Simulation summary

| formula | symmetry | case | functional | remark | total net spin on aluminum atoms [electrons] | total net spin on oxygen atoms [electrons] | total net spin on silicon atoms [electrons] |
|---|---|---|---|---|---|---|---|
| α-Al₂O₃ | R3̄c | Si–Si complex (Si(Al)–Si(Al)), charge -1, spin 1/2, about C3 symmetry | hybrid DFT (HSE06) | this charge is never the stable one | 0.06 | 0.43 | 0.51 |